{"formula": "α-cristobalite SiO2(101) with 4.9 Q³ silanols/nm²", "case": "surface O atom (bonded to Si, and to Al of the adsorbate; 0.3 Å below the adsorbate-free surface's top heavy atom) beside the adsorbed product of the step O-AlMe(OiPr)* + H2O → O-Al(OH)(OiPr)* + CH4 (earlier: AlMe2(OiPr) monomer binds at O-H and loses Me as CH4), 0.61 nm⁻² coverage", "xc": "r2SCAN ΔSCF on r2SCAN+rVV10 geometries", "remark": "its lab check passed, but had no case like this; the product may have lower forms", "binding energy Eb of the oxygen 1s level with respect to the vacuum level of the surface without adsorbates (calibrated to one measured line) [eV]": 536.94, "O 1s BE shift from the substrate signal [eV]": -1.04, "initial-state contribution to the O 1s core-level shift relative to the substrate peak [eV]": -1.01, "final-state component of the O 1s CLS (referenced to the substrate line) [eV]": -0.03}
{"formula": "(-111)-oriented monoclinic HfO2 after surface hydroxylation (2.3 × 10¹⁴ terminal and 2.3 × 10¹⁴ bridging OH groups/cm²)", "case": "surface O atom (bonded to 2 Hf, and to Hf of the adsorbate; 0.6 Å below the adsorbate-free surface's top heavy atom) beside the adsorbed product of the step (O)2HfCl2* + H2O → (O)2HfCl(OH)* + HCl (earlier: HfCl4 binds at O-H and loses Cl as HCl, then the grafted group loses Cl as HCl to another O-H), 0.76 nm⁻² coverage", "xc": "PBEsol ΔSCF on r2SCAN+rVV10 geometries", "remark": "its lab check passed, but had no case like this; the product may have lower forms", "binding energy Eb of the oxygen 1s level with respect to the vacuum level of the surface without adsorbates (calibrated to one measured line) [eV]": 535.79, "O 1s BE shift from the substrate signal [eV]": 0.44}
{"formula": "hydroxylated α-Al2O3(0001) termination with 15.3 μ-OH/nm²", "case": "surface O atom (bonded to H and 2 Al, and to Ru of the adsorbate; donating 2 H bonds to O; level with the adsorbate-free surface's top heavy atom; one of 2 alike) beside the adsorbed product of the step O-H* + Ru(EtCp)2 → O-Ru(EtCp)* + EtCpH, 0.73 nm⁻² coverage", "xc": "r2SCAN ΔSCF on r2SCAN+rVV10 geometries", "remark": "its lab check passed, but had no case like this; the product may have lower forms", "binding energy Eb of the oxygen 1s level with respect to the vacuum level of the surface without adsorbates (calibrated to one measured line) [eV]": 535.59, "O 1s BE shift from the substrate signal [eV]": 1.35, "initial-state contribution to the O 1s core-level shift relative to the substrate peak [eV]": 1.05, "final-state component of the O 1s CLS (referenced to the substrate line) [eV]": 0.30}